DFT results

Ge4 Ni4 Sc3 in Immm, #71 was studied in DFT-r2SCAN, where its mean atoms-in-molecules (AIM) basin volume for Sc equals 10.8 Å^3, its mean atoms-in-molecules (AIM) basin volume for Ni equals 13.8 Å^3 and its mean atoms-in-molecules (AIM) basin volume for Ge equals 19.1 Å^3.
Within r2SCAN+rVV10 shifted to the HSE06 gap, C<sub>5</sub>H<sub>12</sub>ClNO<sub>2</sub> in P2<sub>1</sub>, #4 is found to have a refractive index at 26° from [001] at a wavelength of 589 nm of 1.55, a refractive index n along [010] at λ = 589 nm of 1.61 and a refractive index at 589 nm in a direction 23° from the a axis of 1.64.
Within r2SCAN+rVV10, Ba3 S4 Sn1 Te1 in Cmcm, #63 is found to have a number of 5p electrons per barium atom in filled states of 6.0, an occupied Ba 5p band centre relative to the VBM of -12.55 eV, a number of 5s electrons per tin atom in filled states of 1.1, an occupied Sn 5s band centre relative to the VBM of -9.02 eV, a number of 5p electrons per tin atom in filled states of 2.1 and a number of 5s electrons per tellurium atom in filled states of 1.9.
AgBiOF2 in Cmcm was studied in DFT-r2SCAN, where its compression modulus equals 76 GPa.
C<sub>9</sub>H<sub>10</sub>AgNO<sub>2</sub> in P2<sub>1</sub>, #4 was studied in r2SCAN+rVV10, where its elastic stiffness C44 equals 9.3 GPa, its elastic stiffness C55 equals 6.0 GPa, its elastic stiffness C66 equals 7.6 GPa, its elastic stiffness C15 equals 4.6 GPa, its elastic stiffness C25 equals 1.6 GPa and its elastic stiffness C35 equals 2.7 GPa.
TiTa2Nb5 in I4/mmm was studied in DFT-r2SCAN, where its cohesive energy per atom with spin-orbit coupling (SOC) equals 6.41 eV per atom.
Within r2SCAN+rVV10, CsRbSe3 in Cmc21 is found to have a compression modulus of 17 GPa.
La2Ni4InGa in P-3m1 was studied in DFT-r2SCAN, where its spectral extent of optical hyperbolicity equals 0.00 eV and its average interband ε₂ between 800 and 2500 nm equals 25.